{"compound": "α-AlF₃(01-12) plus one AlF₃ unit", "system": "reaction Al(CH3)2* + F* + CH4(g) → Al(CH3)3* + HF(g) at the added Al atom (originally bonded to 5 F), surface area of 1.92 nm² per cell", "method": "r2SCAN+rVV10", "remark": "not checked against measurements; a state may be metastable", "ΔE_rxn for the ligand-uptake step [eV]": 3.05}
{"compound": "the reaction CH3CHCH* → CH2CHCH* + H* on Al/Rh-terminated RhAl(110)", "method": "RPBE//rev-vdW-DF2", "activation barrier relative to the adsorbed reactant [eV]": 1.23}
{"compound": "amorphous Si₃N₄ with 4.3×10¹⁴ cm⁻² NH₂ and 4.3×10¹⁴ cm⁻² NH", "system": "reaction [CH3O3S]* + MoO2Cl2 → Cl* + [CH3O3S]MoO2Cl at a full inhibitor layer of methanesulfonic acid (bound by MeSO3H + NH2* → CH3SO3* + NH3; 3.4 per nm²), A = 1.16 nm² per cell", "method": "rev-vdW-DF2//r2SCAN+rVV10", "remark": "not checked against measurements; its edge-sharing tetrahedra may be unusually reactive; one patch of a glass that a learned potential made; the slab has a lower form", "ΔE, separated reactants → adsorbed products [eV]": 0.03, "net reaction energy with reactants and products at infinite separation [eV]": 0.76}
{"compound": "amorphous indium-zinc oxide (5:1 In:Zn)", "system": "In atom (bonded to 4 O; to 5 O without the defect; 2.61 Å from the defect) at an O vacancy (charge +2; the missing O was bonded to 3 In and 1 Zn; nearest metals Zn at 2.5 Å, In at 2.6 Å, In at 2.7 Å, In at 2.7 Å and In at 3.0 Å)", "method": "HSE06 on r2SCAN geometries", "remark": "such values missed their lab check, which had only other elements; a learned potential made the glass; the sign means little, as η is near 1", "¹¹⁵In quadrupole coupling C_Q (eQV_zz/h) [MHz]": -469}
{"compound": "NH₂- and H-passivated Si(100)-2×1 (one of each per dimer, NH₂ lining one side of the row and H the other)", "system": "N atom (in C9H24HfN3; bonded to 2 C and Hf; one of 3 alike) of the adsorbed product of the step N-H* + Hf(NEtMe)4 → N-Hf(NEtMe)3* + HNEtMe, adsorbed at a surface density of 0.85 × 10¹⁴ per cm²", "method": "PBEsol ΔSCF on r2SCAN+rVV10 geometries", "remark": "not checked against measurements; the product may have lower forms", "N 1s core-level shift relative to N bonded to 2 C and one Hf in gas-phase Hf(NEtMe)4 [eV]": -1.33}
{"compound": "one extra H2O molecule (intact or dissociated into two OH groups) in low-density a-InGaZnO₄ (5.24 g/cm³)", "method": "DD-PBE0", "remark": "a learned potential made the glass; not checked against measurements, and a related check on crystals missed", "standard deviation over sites beside voids of the energy as two hydroxyls less that as the whole molecule [eV]": 0.19}
{"compound": "gaseous SiCl2(CH3)2", "method": "PBE0-D3(BJ)", "carbon-hydrogen bond length [Å]": 1.09, "silicon-carbon bond length [Å]": 1.85, "silicon-chlorine bond length [Å]": 2.06}
{"compound": "interstitial Ga in amorphous Ti₄₂C₁₇N₄₁", "system": "initial guess: largest voids, structure relaxed, mean across sites", "method": "RPBE on r2SCAN geometries", "remark": "the same calculation in r2SCAN missed its lab check; a learned potential made the glass; single hops understate the barrier to diffusion", "smallest single-jump activation barrier [eV]": 0.55, "insertion energy at the transition state of the easiest hop, with respect to bulk Ga [eV]": 1.51}
{"compound": "vacancy-compensated Al-doped Pca2₁ ZrO₂, Al on 18.8% of cation sites and vacancies on 4.69% of O sites", "system": "fully relaxed (zero stress), one Zr₂₆Al₆O₆₁ SQS realization, single ferroelectric domain, Voigt axes 1 ∥ long lattice vector and 3 ∥ P counted from fluorite", "method": "HSE06 hybrid DFT", "remark": "not checked against measurements; the polar phase is strongly distorted; functionals disagree widely", "d33 piezoelectric coefficient [pm/V]": -0.8, "d33,f piezo coefficient of a clamped thin film (c-axis direction) [pm/V]": -1.44}
{"compound": "P overlayer of adatoms on Al-terminated RuAl(100)", "system": "in-plane cell area 1.07 nm²", "method": "RPBE//rev-vdW-DF2", "remark": "not checked against measurements", "E_form per adsorbate (mean, 0.9 nm⁻², reference states PH₃(g), H₂(g)) [eV]": -1.11, "E_form per adsorbate (mean, 3.7 nm⁻², reference states PH₃(g), H₂(g)) [eV]": -0.90, "E_form per adsorbate (mean, 5.6 nm⁻², reference states PH₃(g), H₂(g)) [eV]": -0.59, "E_form per adsorbate (mean, 9.3 nm⁻², reference states PH₃(g), H₂(g)) [eV]": -0.28, "E_form per adsorbate (mean, 11.2 nm⁻², reference states PH₃(g), H₂(g)) [eV]": -0.19, "E_form per adsorbate (mean, 13.0 nm⁻², reference states PH₃(g), H₂(g)) [eV]": -0.15}
{"compound": "the reaction SiCl2F2* → SiClF2* + Cl* on Ni/Si-terminated NiSi(111)", "method": "rev-vdW-DF2", "remark": "not checked against measurements", "Δ_rE for separately adsorbed species [eV]": -1.37}
{"compound": "hafnon (HfSiO₄)", "system": "Si antisite on the Hf site (Si_Hf), charge -1, spin 1/2, about C1 symmetry, nucleus: Si with 3 O at 1.74 to 1.78 Å, part of the defect and with the most spin", "method": "r2SCAN on HSE06 geometries", "atomic spin population (Voronoi partitioning) [electrons]": 0.625}